Formula	Symmetry	Theory	Density of states at the Fermi level [per eV per atom]
Hf2ZrMn	Cmcm	r2SCAN	0.69
CoGa$_{3}$Y$_{8}$	P6$_{3}$mc	r2SCAN	0.059
AgCaCu$_{10}$	Pmmm	r2SCAN	0.29
Ge$_{2}$La$_{4}$N	Cmce	r2SCAN	0.58
GeLaRh$_{2}$	Cmcm	r2SCAN	0.42
Ca3SbP	Pmma	r2SCAN+rVV10	0.022
AuLa$_{2}$Sb	Cmcm	r2SCAN+rVV10	0.64
HfMn$_{9}$Mo$_{2}$	Cm	r2SCAN	0.70
AgGaY	Imm2	r2SCAN	0.37
RhS$_{4}$SnZn	Imma	r2SCAN	0.28
La2Pt4Ga3As	P-4m2	r2SCAN	0.52
ErZn$_{12}$	I4/mmm	r2SCAN	0.18
Al$_{9}$Rh$_{2}$Y$_{3}$	Immm	r2SCAN	0.28
Au$_{2}$Sn$_{2}$Zn$_{3}$	P6$_{3}$/mmc	r2SCAN	0.35
Ba$_{3}$O$_{9}$Sb$_{2}$Sn	P$\bar{3}$m1	r2SCAN	0.073
Nb$_{5}$PtTi$_{6}$	Immm	r2SCAN	1.45